DFT results

Cu2CoTi3S8 in R-3m, As substituting for S (next to 1 Cu and 3 Ti), 1 in 16 by optPBE-vdW → density of states within about 0.4 eV of the Fermi level 0.450 states/eV per atom, spin polarisation near the Fermi level 9.73 %, net spin moment of the cell 0.756 μB, largest spin moment on one atom 0.383 μB